Calculated properties

crystal	space group	system	method	remark	result
CuSn₄(100) surface	No. 125	film thickness 12.6 Å	DFT (r2SCAN)	doubtful: the cells may differ in a second way, such as a distortion that only some of them made, so their differences needn't come from the stated change	distance between the film's outermost nuclei 11.82 Å
SrMgH₄(010) surface	No. 36	film thickness 13.3 Å	hybrid DFT (HSE06)	-	distance between the film's outermost nuclei 12.11 Å; shortest distance between two atoms 1.861 Å
PrAlH₆(112̄0) surface	No. 166	film thickness 9.4 Å	DFT (PBEsol)	-	distance between the film's outermost nuclei 8.619 Å; shortest distance between two atoms 1.707 Å
Rb2CdZn2O4	C2/m	(110) surface, 9.8 Å film	hybrid DFT (HSE06)	-	distance between the film's outermost nuclei 9.454 Å; shortest distance between two atoms 1.843 Å
IrAu₂Zn₅(100) surface	No. 139	film thickness 6.0 Å	DFT (r2SCAN)	doubtful: the cells may differ in a second way, such as a distortion that only some of them made, so their differences needn't come from the stated change	distance between the film's outermost nuclei 4.638 Å
MgNi₄Ga₃(101̄0) surface	No. 166	film thickness 4.7 Å	DFT (r2SCAN)	doubtful: the cells may differ in a second way, such as a distortion that only some of them made, so their differences needn't come from the stated change	distance between the film's outermost nuclei 4.197 Å
CsBaIrH₆(110) surface	No. 216	film thickness 8.8 Å	hybrid DFT (HSE06)	-	distance between the film's outermost nuclei 7.971 Å; shortest distance between two atoms 1.655 Å
Li₂HCl(112̄0) surface	No. 166	film thickness 15.0 Å	DFT (r2SCAN)	doubtful	distance between the film's outermost nuclei 14.22 Å
RbAlPH(112̄0) surface	No. 186	film thickness 7.9 Å	hybrid DFT (HSE06)	-	distance between the film's outermost nuclei 7.049 Å; shortest distance between two atoms 1.643 Å
SrHOI(112̄0) surface	No. 186	film thickness 8.4 Å	hybrid DFT (HSE06)	-	distance between the film's outermost nuclei 7.547 Å; shortest distance between two atoms 0.960 Å
Rb₂LiRhH₆(112̄0) surface	No. 164	film thickness 5.9 Å	hybrid DFT (HSE06)	-	distance between the film's outermost nuclei 4.611 Å; shortest distance between two atoms 1.629 Å
BaCaSb(100) surface	No. 129	film thickness 9.9 Å	DFT (r2SCAN)	doubtful	distance between the film's outermost nuclei 8.507 Å